SnPbSTe (P2₁/m, no. 11), (010) facet, 4.3 Å film; HSE06; surface energy: 0.12 J/m2
ZrNaRb₂OF₅ (I4mm, no. 107), (100) facet, 12.3 Å film; r2SCAN; surface energy: 0.39 J/m2
W2Co (I4/mcm), (101) surface, 9.2 Å film; AM05 (remark: doubtful: it includes the strain energy of another functional's geometry); surface energy: 3.98 J/m2
SrSnO₃ (strontium tin oxide) (R3̄c, no. 167), (112̄0) facet, 5.8 Å film; rigid-ion Morse (force field) (remark: doubtful); surface energy: 1.51 J/m2
Sn₄Rh (I4₁/acd, no. 142), (001) facet, 5.8 Å film; HISS (remark: doubtful: it includes the strain energy of another functional's geometry); surface energy: 0.59 J/m2
Co₃B (tricobalt boride) (Pnma, no. 62), (100) facet, 10.2 Å film; MACE-MPA-0 (machine-learned potential); surface energy: 2.79 J/m2
VTa₂O₆ (P3̄1m, no. 162), (112̄0) facet, 10.3 Å film; r2SCAN; surface energy: 1.47 J/m2
Hf4C3 (R-3m), (11-20) surface, 8.2 Å film; HSE06 (remark: doubtful: it includes the strain energy of another functional's geometry); surface energy: 3.17 J/m2
RbAuBr₄ (rubidium tetrabromoaurate(III)) (P2₁/c, no. 14), (001) facet, 4.4 Å film; HSE06; surface energy: 0.06 J/m2
NiPt₂Fe₃ (C2/m, no. 12), (010) facet, 7.9 Å film; HSE12s (remark: doubtful: it includes the strain energy of another functional's geometry); surface energy: 1.86 J/m2
Ni₃Sr₂ (Cmce, no. 64), (110) facet, 4.5 Å film; r²SCAN+rVV10; surface energy: 0.82 J/m2
Bi₂Co₂TaSc (Pmn2₁, no. 31), (100) facet, 8.6 Å film; HISS+SOC (remark: doubtful: it includes the strain energy of another functional's geometry); surface energy: 1.63 J/m2